Computed values

Crystal, Case, Functional, Remark, Result
reaction IrO(chd)* → Ir(chd)* + O* on Ir(111), "chd: 1,3-cyclohexadiene", r²SCAN+rVV10//rev-vdW-DF2, this method puts whole depositions too far uphill, ΔE_r (each adsorbed species calculated separately) -0.04 eV
pristine W(110), "reaction Ru(tmm)(CO)3 → C7H5O3Ru* + H* (by C-H scission; Ru(tmm)(CO)3 = tricarbonyl(trimethylenemethane)ruthenium) at a full inhibitor layer of butanal (bound by butanal → C4H7O* + ½ H2; 4.0 per nm²), less one molecule per cell,, 1.48 nm² cell", optB88-vdW//r²SCAN+rVV10, "not checked against measurements; no path to this product was searched; the inhibitors move aside, over an unknown barrier", ΔE_rxn (separated reactants → adsorbed products) -2.12 eV
bare Ru(0001), "reaction MoO2Cl2 → MoOCl2* + O* at a full inhibitor layer of butanethiol (bound by BuSH → C4H9S* + ½ H2; 5.7 per nm²), 1.57 nm² cell", rev-vdW-DF2//r²SCAN+rVV10, "not checked against measurements; the inhibitors move aside, over an unknown barrier", ΔE_rxn (separated reactants → adsorbed products) -0.56 eV
the reaction Rh(PF3)3* → Rh(PF3)2* + PF3* on Si-terminated MnP-type RhSi(011) (axes b < a < c), -, optB88-vdW//rev-vdW-DF2, this method puts whole depositions too far uphill, ΔE_r (each adsorbed species calculated separately) -0.36 eV
"H-covered Si(110) surface, apart from the reacting sites", "reaction GeH4(g) → GeH3* + H* (dissociative adsorption; GeH3 goes to the Si atom and H to the Ge atom) at two bonded surface atoms (bare Si and bare Ge), 1.25 nm² cell", RPBE//r²SCAN+rVV10, not checked against measurements; one fragment hasn't reached its own site; other bonds change too, reaction energy relative to the separated reactants -0.10 eV
"SiOCH, modeled as methylated amorphous SiO2 with 2.8 Si-CH3 and 1.4 OH per nm²", "reaction [C4H11O3Si]* + Ru(tmm)(CO)3 → [C4H11O3Si]Ru(tmm)(CO)2* + CO (Ru(tmm)(CO)3 = tricarbonyl(trimethylenemethane)ruthenium) at a full inhibitor layer of butyltrihydroxysilane (bound by Si(nBu)(OH)3 → SiC4H11O3* + H*; 2.8 per nm²), 1.45 nm² cell", ωB97M-V//r²SCAN+rVV10, not checked against measurements; one patch of a glass that a learned potential made; the slab may have a lower form, ΔE_rxn (separated reactants → adsorbed products) 0.53 eV; reaction energy from the separated reactants to the separated products 0.67 eV
Ta–ligand bond scission in Ta((CH3)3CN)* forming Ta* and (CH3)3CN* on Al3Ta(110) with Al termination, -, r²SCAN+rVV10//rev-vdW-DF2, this method puts whole depositions too far uphill, ΔE_r (each adsorbed species calculated separately) 0.84 eV
reaction NbBr5* + SiH3* → NbBr4* + SiH3Br* on the Si-terminated NbSi2(10-12) surface, -, optB88-vdW//rev-vdW-DF2, this method puts whole depositions too far uphill, ΔE_r (each adsorbed species calculated separately) -0.08 eV
the reaction SiCl3F* → SiCl2F* + Cl* on Co/Si-terminated CoSi(100), -, RPBE//rev-vdW-DF2, not checked against measurements, ΔE_r (each adsorbed species calculated separately) -0.96 eV
"Cl atom transfer from adsorbed Al(CH3)Cl to the Al-terminated θ-CuAl2(001) surface, leaving Al(CH3)*", -, optB88-vdW//rev-vdW-DF2, this method puts whole depositions too far uphill, ΔE_r (each adsorbed species calculated separately) 0.34 eV
amorphous Si3N4 surface with 4.3 NH2 nm⁻² and 4.3 NH nm⁻², "reaction N-H* + TaCl5 → N-TaCl4* + HCl, 1.16 nm² cell", HSE06-D3(BJ)//r²SCAN+rVV10, not checked against measurements; its edge-sharing tetrahedra may be unusually reactive; one patch of a glass that a learned potential made; the slab has a lower form, reaction energy from the separated reactants to the separated products -1.05 eV
dissociation of adsorbed SiClF3 into adsorbed SiClF2 and an adsorbed F atom on Si-terminated IrSi(011) (axes b < a < c), -, RPBE//rev-vdW-DF2, not checked against measurements, ΔE_r (each adsorbed species calculated separately) -1.13 eV
SiH2F2* dissociation to SiH2F* and F* on Mo/Si-terminated t-MoSi2(110), -, r²SCAN+rVV10//rev-vdW-DF2, not checked against measurements, ΔE_r (each adsorbed species calculated separately) 0.61 eV
amorphous HfO2 with 6.7 OH per nm², "reaction O-H* + GaMe3 → O-GaMe2* + CH4 (GaMe3 = trimethylgallium), 1.19 nm² cell", ωB97M-V//r²SCAN+rVV10, not checked against measurements; one patch of a glass that a learned potential made, ΔE_rxn (separated reactants → adsorbed products) -2.31 eV; reaction energy from the separated reactants to the separated products -2.09 eV; energy required to desorb the gaseous product 0.22 eV
TiF4* → TiF3* + F* on Si-terminated C54-TiSi2(111) (8.8 preadsorbed Si/nm²), 1.36 nm² cell, r²SCAN+rVV10//rev-vdW-DF2, this method puts whole depositions too far uphill, ΔE_r (each adsorbed species calculated separately) -0.17 eV
non-crystalline TiO2 with 4.1 surface OH groups per square nanometer, "reaction O-H* + Hf(MeCp)2Me(OMe) → O-Hf(MeCp)2(OMe)* + CH4 (Hf(MeCp)2Me(OMe) = methoxo(methyl)bis(methylcyclopentadienyl)hafnium), 1.46 nm² cell", ωB97M-V//r²SCAN+rVV10, not checked against measurements; one patch of a glass that a learned potential made, ΔE_rxn (separated reactants → adsorbed products) -3.30 eV; reaction energy from the separated reactants to the separated products -2.97 eV; energy required to desorb the gaseous product 0.33 eV